Calculated properties

Task: estimate the PBEsol result for Pb3Sn2S2Se3 in R3m.
Answer: elastic constant C44 50.14 GPa, Poisson's ratio (Hill average) 0.264, longitudinal speed of sound in a polycrystal 3.668 km/s, transverse speed of sound in a polycrystal 2.077 km/s and elastic Debye temperature 230.9 K

Task: estimate the rev-vdW-DF2 result for Sn4S3Se5 in Cm (-4.5% biaxial strain in the (010) plane, other dimensions held).
Answer: computed band gap 0.16 eV

Q: What does r2SCAN give for PbNaAgSnSe4 in C2 (at 2 GPa)?
A: The hole mass (harmonic mean over directions) is 0.465 m_e.

Task: estimate the r2SCAN result for rutile TiO2 (+2.4% biaxial strain in the (110) plane) (remark: doubtful).
Answer: mean electron mass 0.91 m_e
In the lab, unstrained TiO2 (anatase, I41/amd) shows an electron mass of 1 m_e (single crystal).